Calculated properties

gaseous Si(OH)(OtBu) (name: (tert-butoxo)(hydroxo)silicon) was studied in ωB97M-V//ωB97X-D3(BJ), where its ground-state spin multiplicity equals 1.

An In atom (bonded to 4 O and 1 H; to 6 O without the defect; 2.21 Å from the defect) at an O vacancy holding two H (charge +2; as one H on metal and a hydroxyl; the missing O was bonded to 2 In and 2 Zn; nearest metals Zn at 1.9 Å, Zn at 2.0 Å, In at 2.3 Å, In at 2.7 Å and Ga at 3.5 Å) in amorphous InGaZnO4 of low density (5.24 g/cm³) was studied in LAK on r²SCAN geometries (remark: such values missed their lab check, which had only other elements; a learned potential made the glass), where its quadrupole coupling C_Q of ¹¹⁵In equals 166 MHz.

Within ωB97M-V//PBE0-D3(BJ), the gas-phase reaction AlMe2(StBu) → AlMe2(SH) + Me2C=CH2 (remark: not checked against measurements) is found to have a reaction enthalpy at 298 K of 62.9 kJ/mol, a Gibbs energy of reaction at 298 K and 1 bar of 8 kJ/mol, a Gibbs energy of reaction at 500 K and 1 bar of -31 kJ/mol and a Gibbs energy of reaction at 700 K and 1 bar of -69 kJ/mol.

the coincidence interface of B20 CoSi(001) with O-terminated α-quartz SiO2(0001) (matched at 8:7 surface cells, rotated by 0°, SiO2 strained by 2.9% and 1.8%) was studied in RPBE (remark: the same calculation in r2SCAN missed its lab check; an idealized interface; a lower structure may exist; the partner has distorted; the bare oxygen-rich face may have a lower form; the interface was relaxed in a higher electronic state; its electronic or magnetic state is unsure), where its work of adhesion equals 3.58 J/m² and its work of separation (each face keeping its interfacial atoms) equals 4.11 J/m².

Within one-shot HSE06 on r²SCAN+rVV10 orbitals and geometries, a freestanding (101)-oriented ZrO2 thin film 8 cation layers thick, cut from the ferroelectric orthorhombic Pca2_1 phase (polar axis c, with 5 H2O taken up on each face per 37 Å² cell) (remark: this method missed its lab check; it may have no barrier to the lower form; some molecules are loosely bound and turn easily; sensitive to the arrangement of H; only metastable; the k-mesh can miss a band edge) is found to have an ionisation energy (from the bulk band edge, polarization's positive face) of 5.35 eV and an ionisation energy (from the bulk band edge, polarization's negative face) of 8.93 eV.

an isolated pair of neutral Na and Os atoms (lowest electronic state found, relative to the separate atoms) was studied in scalar-relativistic CCSD(T) (remark: not checked against measurements; lacks spin-orbit coupling, which matters here), where its interaction energy (0.9 Å apart) equals 152.8 eV, its interaction energy (1 Å apart) equals 99.00 eV, its interaction energy (1.1 Å apart) equals 63.79 eV, its interaction energy (1.2 Å apart) equals 41.28 eV, its interaction energy (1.3 Å apart) equals 26.68 eV and its interaction energy (1.4 Å apart) equals 17.35 eV.

the fcc Rh(111) – a-TaN – fcc Rh(111) junction, a-TaN melt-quenched and about 10 Å thick (the lowest in energy of 3 small samples, listed from the bottom up, close-packed rows parallel, the two leads twinned) was studied in r²SCAN + Landauer transport (remark: this method missed its lab check on sharp joins of pure metals; a learned potential made the glass; the film is partly ordered; it has moments that may be an artifact), where its specific resistance equals 6.05 fΩ m², its mean electron reflection probability equals 93.1 % and its Landauer conductance per area equals 0.1538 ×10¹⁵ S/m².

Interstitial Co in CoSi2 (Fm-3m) was studied in r²SCAN + dilute-defect thermodynamics (remark: not checked against measurements), where its effective formation energy at low temperature (stoichiometric crystal) equals 0.56 eV.

gaseous Cu(OMe)2 (name: dimethoxocopper) was studied in r²SCAN-D4//ωB97X-D3(BJ) (remark: not checked against measurements; a ground state's spin is unsure), where its adiabatic ionization energy equals 8.58 eV.

Within ωB97M-V//ωB97X-D3(BJ), gaseous SnCl2Br2 (name: dibromodichlorotin) is found to have a Br 4p share of the orbital emptied by vertical ionization of 99 % and a root-mean-square radius of the orbital emptied by vertical ionization of 2.3 Å.

Within RPBE//rev-vdW-DF2, the surface reaction SiFI3* → SiI3* + F* on the Si-terminated IrSi(011) surface (axes b < a < c) (remark: the path may rise further; only an estimate, as no saddle converged) is found to have an energy of the transition state relative to the gas-phase reactant of 0.81 eV.

splitting of Si(CH3)2(OH)–OSi(OH)3 (a cluster mimicking low-k organosilica) at the Si–O bond by OH⁻ under aqueous conditions (3 further explicit waters, etchant at 1 mol/L, associative path) was studied in ωB97M-V/SMD//B3LYP-D4 (remark: this method missed its lab check), where its Gibbs energy of the reactant complex relative to the separated reactants (25 °C) equals -24.4 kJ/mol, its Gibbs energy of the first transition state relative to the separated reactants (Si-O forms, 25 °C) equals 49.8 kJ/mol, its Gibbs energy of the intermediate relative to the separated reactants (adduct, 25 °C) equals 40.9 kJ/mol, its Gibbs energy of the second transition state relative to the separated reactants (Si-O breaks, 25 °C) equals 52.7 kJ/mol and its Gibbs energy of the product complex relative to the separated reactants (25 °C) equals -3.6 kJ/mol.

Within transition-state theory on r²SCAN+rVV10, the etch step (*O)Si(CH3)3 + HF(g) → *OH + SiF(CH3)3(g) (HF breaking the last Si-O back bond) on single-silanol-terminated (101) surface of α-cristobalite SiO2 with a hydroxyl density of 4.9 nm⁻² (1.63 nm² cell) (remark: this method missed its lab check on barriers; a lower path may exist) is found to have a log10 of the rate of crossing the barrier in s⁻¹ (from the gas at 1 Torr, per free site, 250 °C) of -5.2, a log10 of the rate of crossing the barrier in s⁻¹ (from the gas at 1 Torr, per free site, 600 °C) of -2.2, a log10 of the rate constant of crossing the barrier in s⁻¹ (from the adsorbed state, 25 °C) of -11.6, a log10 of the rate constant of crossing the barrier in s⁻¹ (from the adsorbed state, 250 °C) of -1.0 and a log10 of the rate constant of crossing the barrier in s⁻¹ (from the adsorbed state, 600 °C) of 4.6.

pseudomorphic Rh/Mo(100) was studied in RPBE (remark: the same calculation in r2SCAN+rVV10 missed its lab check on wetting), where its energy per atom to add monolayer 1 from the unstrained bulk metal (negative if it wets) equals -0.80 eV, its change in surface energy from the first monolayer, against the bulk metal equals -1.27 J/m², its binding energy per atom of the first monolayer against free atoms (positive if bound) equals 5.79 eV and its energy per atom to bury the first monolayer under the substrate's top layer equals 1.22 eV.

Within r²SCAN + spin-orbit coupling, the yttrium copper antimonide YCuSb2 (#129) (r2SCAN structure) is found to have a product ρλ of resistivity and mean free path (constant mean free path, along a) of 15.3 ×10⁻¹⁶ Ω m², a product ρλ of resistivity and mean free path (constant mean free path, along c) of 61.0 ×10⁻¹⁶ Ω m² and a product ρλ of resistivity and mean free path (constant mean free path, from the conductivity's mean over directions) of 20.4 ×10⁻¹⁶ Ω m².

Within transition-state theory on rev-vdW-DF2//r²SCAN+rVV10, the reaction [C4H9O3P]H* + MoO2Cl2 → [C4H9O3P]MoOCl2(OH)* at a full inhibitor layer of butylphosphonic acid (bound by BuPO3H2 → PC4H10O3* + ½ H2; 5.4 per nm²), less one molecule per cell, on bare W(110) (1.48 nm² cell, gas at 10 Pa) (remark: not checked against measurements; from a constrained structure, not a true saddle; its electronic state is in doubt; the adsorbed precursor is ionized, so this holds only at about one per cell; the reference layer relaxed to a lower form; the top may be a constrained point on the way into the layer; with estimated vibrations) is found to have a Arrhenius activation energy of the reaction from the adsorbed state (400 °C) of 0.57 eV and a log10 of the rate constant of the reaction from the adsorbed state in s⁻¹ (400 °C) of 7.9.

Within r²SCAN+rVV10//rev-vdW-DF2, the decomposition step of surface-bound cyclic CH2CH2CH2CH2CHCH to cyclic CH2CH2CH2CHCHCH plus adsorbed H on Mo(321) (remark: not checked against measurements) is found to have a reaction energy (each species adsorbed separately) of -0.84 eV.

Within rev-vdW-DF2//r²SCAN+rVV10, SiF4 adsorbed on bare rutile TiO2(110) (coverage 0.87 per nm², intact) (remark: not checked against measurements; depends on the slab's thickness; at best metastable, as a reacted form is lower in r2SCAN+rVV10) is found to have an adsorption energy (negative if bound) of -0.48 eV.

electron-impact dissociative attachment of SnClBr2 gas forming SnBr2 and Cl⁻ was studied in ωB97M-V//ωB97X-D3(BJ) (remark: not checked against measurements), where its thermochemical threshold energy at 0 K equals -1.63 eV.

vacant O site near the boundary between non-crystalline HfO2 and non-crystalline InGaZnO4 (0.8 Å into the amorphous InGaZnO4 from interface 1, total charge +1, reaction: H in the O vacancy → the vacancy + H on a nearby anion) was studied in r²SCAN + transition-state theory with a kT/h prefactor (remark: one path at one site in one model; may include a change elsewhere in the stack; not checked against measurements), where its log10 of the zero-point-corrected forward rate per second (at 125 °C) equals 2.9, its log10 of the zero-point-corrected forward rate per second (at 400 °C) equals 7.2, its log10 of the zero-point-corrected reverse rate per second (at 125 °C) equals 3.1 and its log10 of the zero-point-corrected reverse rate per second (at 400 °C) equals 7.3.

Within ωB97M-V//PBE0-D3(BJ), the gas-phase reaction Si(SiH3)Cl3 → Si(SiH3)Cl2 + Cl is found to have a bond dissociation enthalpy at 298 K of 453.7 kJ/mol, a Gibbs energy of reaction at 298 K and 1 bar of 409 kJ/mol, a Gibbs energy of reaction at 500 K and 1 bar of 378 kJ/mol and a Gibbs energy of reaction at 700 K and 1 bar of 347 kJ/mol.

Within r²SCAN, a Ga atom (bonded to 4 O at 1.81 to 1.91 Å) in amorphous In-Ga-Zn-O (In:Ga:Zn = 2:1:2) (defect-free, quenched sample 1) (remark: such values missed their lab check; a learned potential made the glass) is found to have a quadrupole coupling C_Q of ⁷¹Ga of -14.4 MHz and a field-gradient asymmetry η of 0.72.

Within r²SCAN, F on O's site in amorphous In-Ga-Zn oxide (In:Ga:Zn = 3:1:2) (at an O site originally bonded to Zn at 1.98 Å, Ga at 2.01 Å, In at 2.08 Å, In at 2.18 Å, Fermi level at the conduction band minimum, against ½F2 and ½O2) (remark: a learned potential made the glass; not checked against measurements; one site in one model; may include the glass's own relaxation; in a larger cell the conduction band may take its electrons) is found to have a formation energy (charge -1) of 0.65 eV.

Within r²SCAN on HSE06 geometries, the Sn_Al defect in sapphire (Al2O3) (charge 0, spin 1/2, about C3 symmetry, nucleus: O with 3 Al at 1.82 to 1.93 Å and 1 Sn at 2.07 Å, 2.07 Å from the atom with the most spin, mean of 3 alike) (remark: this charge is never the stable one; in a test radical the isotropic part was over 25% off the all-electron value) is found to have an isotropic ¹⁷O hyperfine coupling a of -139 MHz and an axial ¹⁷O hyperfine coupling b (A∥ = a + 2b) of -21.8 MHz.

Within optB88-vdW//rev-vdW-DF2, the reaction CH3NH* → CH2NH* + H* on Si-terminated tetragonal WSi2(112) (remark: not checked against measurements) is found to have a reaction energy (each species adsorbed separately) of 0.21 eV.

Within GGA-PBEsol, a 2-atom Co cluster on chlorinated monoclinic HfO2(-111), with 2.3 terminal Cl and 6.9 bridging Cl per nm² (lowest form found, including any reaction with the surface) (remark: the same calculation in r2SCAN+rVV10 missed its lab check; it reacts with the surface, and a lower structure may well be missing) is found to have a binding energy per atom against isolated adatoms (positive if bound) of 0.96 eV, an energy per atom relative to the bulk metal of 1.93 eV and a binding energy per atom against free atoms (positive if bound) of 3.89 eV.

wurtzite AlN alloyed with Y at 33.3% of the cation sites ((0001) film at -1% biaxial strain, one quasi-random Al32Y16N48 cell) was studied in r²SCAN (remark: not checked against measurements), where its longitudinal sound speed along c at open circuit equals 8.09 km/s.

The Si_Hf defect in hafnium zirconium oxide HfZrO4 (#7) (polar orthorhombic phase, Hf and Zr in alternate (001) planes, charge -1, spin 1/2, about C1 symmetry, nucleus: O with 1 Si at 1.67 Å, 1 Hf at 2.17 Å and 1 Zr at 2.24 Å, 1.67 Å from the atom with the most spin) was studied in r²SCAN on HSE06 geometries (remark: the sign means little, as η is near 1), where its quadrupole coupling eQVzz/h of ¹⁷O equals -2.99 MHz.

Within scalar-relativistic LDA, an isolated neutral B–F atom pair (lowest electronic state found, relative to the separate atoms) (remark: not checked against measurements) is found to have an interaction energy (0.6 Å apart) of 67.06 eV, an interaction energy (0.7 Å apart) of 29.47 eV, an interaction energy (0.8 Å apart) of 9.553 eV, an interaction energy (0.9 Å apart) of -0.762 eV, an interaction energy (1 Å apart) of -5.882 eV and an interaction energy (1.1 Å apart) of -8.202 eV.

the combined attack of H3PO4 and H3O⁺ on a SiF3-OSi(OH)3 cluster representing SiO2 with Si–O bond rupture in aqueous medium (3 further explicit waters, etchant at 1 mol/L, its parts already together, an alternative to the lowest path found, associative path) was studied in LC-ωPBE-D3(BJ)/SMD//B3LYP-D4 (remark: this method missed its lab check), where its Gibbs energy barrier at 25 °C (largest rise from the reactants or any minimum reached first) equals 50.9 kJ/mol.

4H-SiC (P63mc) with As on 0.781% of the C sites (3.8×10²⁰ cm⁻³) (periodic array of neutral dopants, site beside 4 Si (hexagonal), at the undoped r2SCAN lattice, site symmetry 3m, no spin-orbit coupling) was studied in LAK on r²SCAN geometries (remark: not checked against measurements; another form is close in energy, and other methods may prefer it), where its Fermi level above the conduction band edge (undoped host with as many electrons in rigid bands) equals 0.207 eV and its density of states at the Fermi level (undoped host with as many electrons in rigid bands) equals 4e+21 per eV per cm³.

Within DD-PBE0 on HSE06 geometries, interstitial C in diamond cubic Si (Fd-3m) (charge -1, spin 1/2, about Cs symmetry, nucleus: Si with 4 Si at 2.37 to 2.44 Å, 3.36 Å from the atom with the most spin) is found to have a net spin on the atom (in its Voronoi cell) of 0.038 electrons.